Simulation summary

HSE06 on r2SCAN geometries gives an O atom (bonded to 1 In and 2 Ga; 3.72 Å from the defect) at interstitial H (charge +1; as a hydroxyl; nearest metals Ga at 2.4 Å, Zn at 2.5 Å, In at 2.6 Å, In at 2.8 Å and Zn at 3.4 Å) in amorphous phase of In-Ga-Zn-O with 1:4:1 cation stoichiometry (remark: such values missed their lab check; a learned potential made the glass) a NQCC C_Q for ¹⁷O of 6.25 MHz. LAK on r2SCAN geometries gives an O atom (bonded to 1 In, 1 Ga and 1 Zn; 3.92 Å from the defect) at an O vacancy (charge 0; the missing O was bonded to 2 In, 1 Ga and 1 Zn; nearest metals Zn at 1.7 Å, Ga at 2.0 Å, In at 2.4 Å, In at 2.6 Å and Ga at 3.2 Å) in amorphous phase of In-Ga-Zn-O with 4:1:1 cation stoichiometry (remark: such values missed their lab check; a learned potential made the glass) a NQCC C_Q for ¹⁷O of 4.55 MHz. HSE06 on r2SCAN geometries predicts that an O atom (bonded to 1 In and 3 Zn; 3.32 Å from the defect) at interstitial H (charge +1; as a hydroxyl; nearest metals Zn at 2.3 Å, In at 2.5 Å, In at 2.6 Å, In at 2.8 Å and In at 2.9 Å) in amorphous In-Zn-O with In:Zn = 1:2 (remark: such values missed their lab check; a learned potential made the glass) has a NQCC C_Q for ¹⁷O of -2.22 MHz. HSE06 on r2SCAN geometries gives an O atom (bonded to 3 Ga; to 3 Ga and 1 Zn without the defect; 2.78 Å from the defect) at an O vacancy (charge +2; the missing O was bonded to 3 Ga; nearest metals Ga at 2.0 Å, Ga at 2.1 Å, Ga at 2.7 Å, Ga at 2.7 Å and Zn at 3.2 Å) in amorphous Ga-Zn oxide (Ga:Zn = 5:1) (remark: such values missed their lab check; a learned potential made the glass) a NQCC C_Q for ¹⁷O of 4.65 MHz.